DFT results

Formula & System & Method & Remark & net Bader charge on the N atom involved in the reaction at the transition state [e] & net Bader charge on the Si atom involved in the reaction at the transition state [e] & net Bader charge on the F atom involved in the reaction at the transition state [e] & net Bader charge on the H atom involved in the reaction at the transition state [e] \\
\hline
clean β-Si$_{3}$N$_{4}$(10$\bar{1}$0) surface & etch step HF(g) → F (on 1 Si) + H (on 1 N), with the surface's N-Si parted (HF splitting its H-F bond, starting over Si and N), 1.32 nm² slab model & r2SCAN+rVV10 & charges from the smooth valence density & -2.29 & 3.10 & -0.82 & 0.74 \\